Calculated properties

| Compound | Space group | Case | Theory | Remark | Result |
|---|---|---|---|---|---|
| Ca2GeAl | Cmcm | - | DFT-PBEsol | - | bulk resistivity at room temperature 33.5 μΩ·cm |
| Cs3InP2 | Ibam | - | DFT-PBEsol | doubtful | ε∞ (isotropic average) 7.265; long-wavelength refractive index n∞ averaged over polarisation directions 2.695 |
| HgF | I4/mmm | under an applied pressure of 4 GPa | rVV10 | - | lowest optical phonon frequency at Γ (imaginary shown as negative) 44.21 cm-1 |
| ScInAl₂N₄ | P4̄m2 | under an applied pressure of 5 GPa | DFT-PBEsol | without LO-TO splitting | highest Γ-point phonon frequency 756 cm-1 |